1. O interstitial defect near the Al2O3–GaN(0001) interface, 0.0 Å into the GaN from interface 2, the N face, (000-1), of GaN against Al2O3, bonded to 3 Ga at charge +2, bonded to 3 Al at charge -2: HISS (remark: one site in one model; a metastable level in HSE06; not converged with the cell's size; the same calculation in HSE06 missed its lab check) energy of the 0/-1 transition level relative to the valence-band edge of GaN 2.79 eV
2. amorphous In-Zn-O with In:Zn = 1:3, Zn atom (bonded to 3 O and 1 H; to 4 O without the defect; 1.94 Å from the defect) at an O vacancy holding two H (charge +2; as one H on metal and a hydroxyl; the missing O was bonded to 1 In and 3 Zn; nearest metals In at 1.9 Å, Zn at 2.2 Å, Zn at 2.2 Å, Zn at 2.3 Å and In at 3.3 Å): HSE06 on r2SCAN geometries (remark: such values missed their lab check; a learned potential made the glass) ⁶⁷Zn quadrupolar coupling constant C_Q 34.5 MHz
3. the reaction SiCl3CH3* → SiCl2CH3* + Cl* on Mo/Si-terminated tetragonal MoSi2(110): rev-vdW-DF2 (remark: the saddle has no imaginary mode on a rigid slab) length of the breaking Si-Cl bond in the transition state 3.73 Å, transition-state net Bader charge of the adsorbate -1.09 e, ΔE_ZPE‡ for the forward reaction -0.02 eV
4. bare bixbyite Y2O3(111), reaction Y* + Hdmae(g) → Y(dmae)* + H* (on O) (dmae = 2-dimethylaminoethoxide) at a top Y atom (originally bonded to 5 O), 1.94 nm² cell: rev-vdW-DF2//r2SCAN+rVV10 (remark: not checked against measurements; a state may be metastable) reaction energy of ligand uptake -2.74 eV
5. Si–Si bond cleavage in the silicon cluster model SiF3-SiH3 by OH⁻ in the presence of N(CH3)4⁺ in aqueous solution, 3 additional explicit water molecules, 1 M preassociated etchant, associative pathway: LC-ωPBE-D3(BJ)/SMD//B3LYP-D4 (remark: this method missed its lab check; the change with temperature is unreliable) log10 of the per-bond transition state theory rate in s⁻¹ at 80 °C with 1 M preformed etchant complex -1.1
6. amorphous Ga-Zn-O with Ga:Zn = 2:1, Ga atom (bonded to 4 O; 2.58 Å from the defect) at interstitial H (charge +1; as a hydroxyl; nearest metals Zn at 2.4 Å, Ga at 2.4 Å, Ga at 2.6 Å, Zn at 2.6 Å and Ga at 2.8 Å): r²SCAN (remark: such values missed their lab check; a learned potential made the glass; includes a lasting rearrangement of the glass) ⁷¹Ga C_Q 19.8 MHz, electric field gradient asymmetry parameter 0.27
7. amorphous Ga-Zn-O with Ga:Zn = 1:1, Zn atom (bonded to 4 O; 3.88 Å from the defect) at an O vacancy with one H 2.2 Å away (charge -1; as H on metal; the missing O was bonded to 1 Ga and 3 Zn; the metals nearest to the vacant site are Zn at 1.5 Å, Zn at 1.9 Å, Zn at 2.1 Å, Ga at 2.3 Å and Ga at 3.4 Å): HSE06 on r2SCAN geometries (remark: such values missed their lab check; a learned potential made the glass; the structure isn't a minimum in HSE06; metals trap two of the electrons) ⁶⁷Zn quadrupolar coupling constant C_Q 14.6 MHz
8. the reaction Si2H6* → 2 SiH3* on Mo(321) precovered with 10.8 F per nm², 1.11 nm² cell: rev-vdW-DF2 (remark: this method missed its lab check on clean surfaces' barriers; an adsorbate has partly split; an adsorbed state may be short-lived; it may split as it lands; the layer rearranges into a higher form than its reference, and a lower one may exist; the barrier may be too low, as DFT didn't follow the whole path) barrier height from the adsorbed reactant to the transition state 0.73 eV
9. rutile SnO2, Nb incorporated on the Sn sublattice adjacent to In incorporated on the Sn sublattice (Nb(Sn)–In(Sn)), charge +1, spin 1/2, about Cs symmetry, nucleus: Nb with 6 O at 1.90 to 2.05 Å, part of the defect, 5.02 Å from the atom with the most spin: HSE06 (remark: transition-metal guests' couplings missed their lab check) isotropic part of the ⁹³Nb hyperfine tensor -0.12 MHz, anisotropic hyperfine constant b of ⁹³Nb (A∥ = a + 2b) 0.14 MHz
10. fluorinated monoclinic HfO2(-111), with 18.3 F per nm², reaction Hf(PMe3)* + PMe3(g) → Hf(PMe3)2* at a top Hf atom (originally bonded to 6 F; already out on the surface, 6.3 Å from its lattice site), in a rebuilt form of the surface, 1.31 nm² cell: RPBE//r2SCAN+rVV10 (remark: not checked against measurements; a state may be metastable; the surface has many rebuilt forms, and lower ones may exist; the surface is metastable, as it has a lower form) reaction energy of ligand uptake -0.34 eV
11. orthorhombic Si2N2O (Cmc21, orthorhombic), Bi incorporated on the Si sublattice (Bi(Si)), net magnetization 0 μB (q = +1), 1 μB (q = 0): DD-r2SCAN (remark: such values missed their lab check) structural relaxation energy of the q = +1 state from the atomic positions of the q = 0 state 1.32 eV, dimensionless Huang–Rhys coupling constant S for the defect relaxing in charge state +1 from its charge 0 geometry 50, effective vibrational quantum ħΩ at charge +1 along the generalized coordinate Q between charge states +1 and 0 22 meV, structural relaxation energy of the q = 0 state from the atomic positions of the q = +1 state 1.33 eV, dimensionless Huang–Rhys coupling constant S for the defect relaxing in charge state 0 from its charge +1 geometry 45, effective vibrational quantum ħΩ at charge 0 along the generalized coordinate Q between charge states +1 and 0 25 meV
12. amorphous 5:1:6 indium-gallium-zinc oxide, Zn atom (bonded to 4 O; 3.87 Å from the defect) at an O vacancy (charge 0; the missing O was bonded to 1 In and 3 Zn; nearest metals In at 1.8 Å, Zn at 1.9 Å, Zn at 2.1 Å, Zn at 2.7 Å and Zn at 3.7 Å): r²SCAN (remark: not checked against measurements; a learned potential made the glass; with the core hole its sign may differ) initial-state Zn 1s core-level binding energy shift relative to the Zn average in the defect-free film -0.06 eV, initial-state Zn 1s core-level binding energy shift relative to the same atom in the defect-free structure -0.05 eV
13. ZrO2 (polar orthorhombic, No. 29) doped with Al on 6.25% of cation sites and Cl on 3.12% of anion sites, stress-free, one Zr30Al2O62Cl2 SQS, most favourable unconstrained ferroelectric reversal path identified in a cell of 32 f.u.: HSE06 on r2SCAN+rVV10 geometries (remark: not checked against measurements) energy barrier to polarisation reversal, ΔE_b 70.3 meV per formula unit
14. NH3-promoted aqueous hydrolysis of the Si–H bond in a Si(SiH3)F2-H cluster representing silicon, 3 extra explicit H2O, [etchant] = 1 M, associative pathway: r2SCAN-D4/SMD//B3LYP-D4 (remark: this method missed its lab check; the change with temperature is unreliable) log10(k_Eyring/s⁻¹) per bond at 80 °C with 1 mol/L etchant 7.0
15. the reaction SiH3Cl* → SiH2Cl* + H* on Ni/Si-terminated NiSi(111) precovered with 8.6 CO per nm², 1.16 nm² cell: r2SCAN+rVV10//rev-vdW-DF2 (remark: the same calculation in rev-vdW-DF2 missed its lab check on clean surfaces' barriers; the surface itself rearranges; the layer rearranges into a higher form than its reference, and a lower one may exist) reverse reaction barrier with respect to separately adsorbed products 1.19 eV
16. bare TiN(100) slab, one impact of a neutral 15 eV Ar atom, impacting along the normal, in-plane distances 1.08 Å from the uppermost N and 1.12 Å from Ti 0.2 Å below the top, at 0 K, when the force on the projectile peaks: r²SCAN (remark: not checked against measurements; one trajectory, not a mean) potential energy referenced to the undisturbed surface and a distant projectile 9.33 eV
17. amorphous Al2O3 on amorphous InGaZnO4, O atom (bonded to 1 Zn at 1.99 Å and 3 In at 2.15 to 2.22 Å; 3.2 Å from the defect's centre; 3.0 Å into the amorphous InGaZnO4 from the interface) at an O vacancy with added N (charge +1; 0.1 Å into the amorphous InGaZnO4 from the interface) in a stack: r2SCAN ΔSCF on HSE06 geometries (remark: atoms' shifts narrowly missed their lab check; one small model of the interface; includes a wider rearrangement of the stack) O 1s binding energy shift relative to the average inside the defect-free amorphous InGaZnO4 -0.10 eV
18. amorphous In-Ga-O with In:Ga = 3:1, nearest metal to an H on metal at an O vacancy holding one H (charge +1): HSE06 ΔSCF on r2SCAN geometries (remark: not checked against measurements; a learned potential made the glass; without the cell's charged background, about 0.2 eV higher per unit of positive charge; some sites include a lasting rearrangement of the glass) mean In 3d core-level binding-energy shift over 14 In sites (relative to the In mean in the defect-free film) 0.13 eV, In 3d binding energy minus its mean value in the defect-free film (minimum over 14 In sites) -0.16 eV, highest In 3d core-level shift among 14 In sites, relative to the mean In 3d binding energy of the defect-free film 0.39 eV, chemical shift of the In 3d binding energy with respect to its average in the defect-free film, averaged over the 3 In atoms bound to 4 O and 1 H 0.23 eV, chemical shift of the In 3d binding energy with respect to its average in the defect-free film, averaged over the 10 In atoms bound to 5 O and 1 H 0.08 eV
19. gaseous Mo(OH), name: hydroxomolybdenum: binary-encounter-Bethe (BEB) theory on G0W0 levels//ωB97X-D3(BJ) (remark: not checked against measurements) total electron ionization (EI) cross-section maximum 9.04 Å², position of the maximum in the electron ionisation cross-section 68 eV
20. Hf(NMe2)4 adsorbed on bare tetragonal W2N(001), of the β-Mo2N type, molecular adsorption, coverage 0.68 nm⁻²: vdW-DF2 (remark: the same calculation in r2SCAN+rVV10 missed its lab check; the surface is metastable, as it has a lower form) adsorbate binding energy E_b (more negative = stronger binding) -2.84 eV
21. amorphous In2O3, O atom (neighbours In at 2.14 Å (which has 5 O), In at 2.21 Å (6 O), In at 2.37 Å (6 O), In at 2.46 Å (5 O), In at 2.65 Å (4 O); 2.51 Å from the defect) at an O vacancy holding one H (charge 0; as H on metal; the missing O was bonded to 4 In; nearest metals In at 2.4 Å, In at 2.5 Å, In at 2.5 Å, In at 2.5 Å and In at 2.6 Å): r²SCAN (remark: not checked against measurements; a learned potential made the glass; it may ionize in a larger cell; this form is never the stable one in HSE06) Fermi contact coupling A_iso of ¹⁷O -55.8 MHz, ¹⁷O hyperfine principal value (smallest in magnitude) -39.7 MHz, principal ¹⁷O hyperfine coupling constant of intermediate magnitude -40.1 MHz, ¹⁷O hyperfine tensor eigenvalue of greatest magnitude -87.5 MHz
22. regular Si-O bond near the interface of orthorhombic Hf0.5Zr0.5O2(100) on amorphous SiO2, 0.1 Å into the amorphous SiO2 from interface 2, total charge 0, reaction: among the atoms of Si-O + H2, a step that breaks Si-O and H-H and forms Zr-O, Si-H and O-H: r²SCAN (remark: one path at one site in one model; a more direct path may be much lower; not checked against measurements) activation barrier in the forward direction 2.64 eV, reverse energy barrier 0.76 eV
23. amorphous 10:1:1 indium-gallium-zinc oxide, In atom (bonded to 5 O; to 6 O without the defect; 2.91 Å from the defect) at an O vacancy (charge 0; the missing O was bonded to 4 In; nearest metals In at 1.7 Å, In at 2.0 Å, In at 2.5 Å, In at 2.9 Å and Zn at 3.7 Å): LAK on r2SCAN geometries (remark: such values missed their lab check, which had only other elements; a learned potential made the glass; the sign means little, as η is near 1) ¹¹⁵In quadrupolar coupling constant C_Q -172 MHz
24. cubic Sc2O3 (Ia-3, cubic), missing Sc atom (v(Sc)), on Sc bonded to 6 O at 2.12 Å on average, magnetization 0 μB per cell at charge +1 and 1 μB per cell at charge 0: HSE06 (remark: the spin is unsure; may be a broken-symmetry spin state; such values missed their lab check) FWHM at 0 K of the luminescence from electron capture by a centre of charge +1 0.61 eV
25. the reaction CuH* + H* → Cu* + H2* on Al/Cu-terminated θ-CuAl2(101): harmonic transition-state theory on RPBE//rev-vdW-DF2 (remark: the saddle is only one stage's, and another may be higher; DFT didn't follow the whole path) 200 °C forward rate constant per site at unit coverages, log10(k/s⁻¹) 2.9, 300 °C forward rate constant per site at unit coverages, log10(k/s⁻¹) 4.8, 400 °C forward rate constant per site at unit coverages, log10(k/s⁻¹) 6.1, log10 k_b (s⁻¹ per site, unit coverages) at 300 °C 2.8
26. zircon-type HfSiO4, Ti incorporated on the Hf sublattice adjacent to B incorporated on the Si sublattice (Ti(Hf)–B(Si)), charge -1, atom: Ti with 8 O at 2.00 to 2.65 Å, part of the defect: r²SCAN ground-state partial charge on titanium from Bader analysis 2.38 e
27. CH3C(CH3)NCHCH/Ni2Al3(10-11) (Al-terminated): r2SCAN+rVV10//rev-vdW-DF2 (remark: the same calculation in rev-vdW-DF2 missed its lab check) formation energy referenced to gas-phase CH4, NH3 and H2 4.37 eV
28. P42/nmc tetragonal Hf0.5Zr0.5O2 containing 12.5% titanium on the metal sites, epitaxially strained to the (001) plane of the polar phase at -2% biaxial strain, in its own lowest-energy orientation, single Hf14Zr14Ti4O64 SQS: r²SCAN (remark: the same calculation in r2SCAN+rVV10 missed its lab check; the tetragonal cell is distorted, and is tetragonal only on average) relative energy (polar Pca2_1 film = 0) 7.9 meV per formula unit
29. amorphous In-Ga oxide (In:Ga = 2:1), Ga atom (with a share of the trapped electrons; neighbours O at 1.90, 1.91 and 1.92 Å; nearest metal Ga at 2.55 Å; 1.57 Å from the defect) at an O vacancy (charge 0; the missing O was bonded to 2 In and 2 Ga; nearest metals Ga at 1.6 Å, Ga at 1.7 Å, In at 2.6 Å, In at 2.8 Å and Ga at 3.4 Å): LAK on r2SCAN geometries (remark: such values missed their lab check; a learned potential made the glass; includes a lasting rearrangement of the glass; the sign means little, as η is near 1) ⁷¹Ga C_Q -14.4 MHz, electric field gradient asymmetry parameter 0.94
30. the aqueous cleavage of the Si-O bond of Si(NH2)3-OSiH3 (a cluster model of silicon oxynitride) by HF2⁻ with NH4⁺, 3 further explicit waters, etchant at 1 mol/L, its parts already together, associative path: PBE0-D3(BJ)/SMD//B3LYP-D4 (remark: this method missed its lab check; probably overstates the barrier, as another protonated group would leave first) ΔG‡ at 25 °C (maximum rise in G from the reactants or any prior on- or off-path minimum) 93.9 kJ mol⁻¹, log10 of the per-bond transition state theory rate in s⁻¹ at 25 °C with 1 M preformed etchant complex -3.7
31. beta-Ga2O3 (C2/m), Ge on Ga's site next to Mg on Ga's site, charge 0, on the Ga site with 4 O at 1.84 to 1.87 Å and the Ga site with 6 O at 1.94 to 2.07 Å, atom: O with 1 Ge at 1.74 Å, 1 Ga at 1.98 Å and 1 Mg at 2.08 Å, 1.7 Å from the defect: PBEsol ΔSCF on r2SCAN geometries (remark: such values missed their lab check) O 1s core-level shift relative to the same site in the perfect crystal 0.30 eV, O 1s XPS chemical shift vs. the mean of all oxygen sites in the defect-free crystal 0.09 eV
32. hexagonal La2O3 (P-3m1, trigonal), Ni incorporated on the La sublattice (Ni(La)), charge -2, spin 1/2, about C1 symmetry, nucleus: Ni with 3 O at 1.94 to 2.10 Å and 2 La at 3.00 to 3.02 Å, part of the defect and with the most spin: r2SCAN on HSE06 geometries (remark: transition-metal guests' couplings missed their lab check; the orbital term is left out, and may be large) axial nickel-61 hyperfine coupling constant b (convention A∥ = a + 2b) 69.0 MHz